Simulation summary

crystal & system & theory & remark & peak cross-section of the O K-edge absorption (1st of 3 peaks) [Mb] & peak cross-section of the O K-edge absorption (2nd of 3 peaks) [Mb] & peak cross-section of the O K-edge absorption (3rd of 3 peaks) [Mb] \\
\hline
InGaZnO4 in a low-density amorphous state at 4.75 g/cm³ & O atom (of a hydroxyl; neighbours In at 2.18 Å (which has 5 O), In at 2.20 Å (6 O); H at 0.970 Å; 0.97 Å from the defect) at interstitial H (charge +1; as a hydroxyl; nearest metals In at 2.6 Å, In at 2.6 Å, Ga at 2.8 Å, Zn at 3.4 Å and In at 3.5 Å), broadening width 1 eV, energies corrected to reproduce the experimental peak in ZnO & r2SCAN with a full core hole & not checked against measurements; a learned potential made the glass & 1.80 & 0.93 & 0.43 \\